[DFT-r2SCAN] orthorhombic SrPdSn2 (space group Cmcm, orthorhombic): ε_2^inter(0.5 eV) = 43, ε_2^inter(0.75 eV) = 23, ε_2^inter(1 eV) = 19, ε_2^inter(1.25 eV) = 14, ε_2^inter(1.5 eV) = 12, ε_2^inter(2 eV) = 14
[DFT-r2SCAN] NdPaO4 (space group R-3m): E(VB) − E(VB−1) = 0.11 eV
[r2SCAN+rVV10] monoclinic ordered Cs0.5K0.5FeS2 (space group C2, monoclinic): average QTAIM atomic volume of Cs = 35.6 Å3, average QTAIM atomic volume of K = 23.3 Å3, average QTAIM atomic volume of Fe = 11.5 Å3, average QTAIM atomic volume of S = 33.0 Å3
[DFT-r2SCAN] tetragonal Ca2Ag3Ga4Sn (space group P-4m2, tetragonal): principal component of the electric field gradient at the calcium site = 1.55 ×10²¹ V/m², electric field gradient asymmetry η at the calcium nucleus = 0.37, magnitude of e²qQ/h at the Ca site = 1.53 MHz, position of the highest-frequency peak in the calcium NQR spectrum = 0.323 MHz, principal component of the electric field gradient at the tin site = -5.30 ×10²¹ V/m², electric field gradient asymmetry η at the tin nucleus = 0.00